First-principles data

Compound  System  Functional  Remark  ⁷¹Ga quadrupole coupling constant (C_Q) [MHz]
amorphous InGaZnO4 of low density (5.24 g/cm³)  Ga atom (bonded to 4 O at 1.82 to 1.86 Å), defect-free, quenched sample 6  LAK on r2SCAN geometries  such values missed their lab check; a learned potential made the glass  11.9